Simulation summary

At the r2SCAN meta-GGA level, Cl substituting for Rh at the Σ5 (310)[001] symmetric tilt grain boundary in RhAl with the CsCl structure (replacing the most tightly squeezed rhodium atom, one solute atom for every 0.84 nm²) (remark: not checked against measurements; the solute relaxes over 1 Å off that site) shows a solute binding energy relative to a substitutional site in bulk RhAl, negative if bound of -1.10 eV.

According to r2SCAN meta-GGA, Mn on the Al site at the coincidence interface between RhAl(110) and O-terminated α-quartz SiO2(0001) (substituting on the most open Al site, one solute atom per 1.25 nm², matched at 10:6 surface cells, rotated by 0°, SiO2 strained by 0.9% and -1.1%) (remark: not checked against measurements; an idealized interface, with no sites tried inside the SiO2; the partner has distorted) has a solute binding energy relative to a substitutional site in bulk RhAl, negative if bound of 0.47 eV.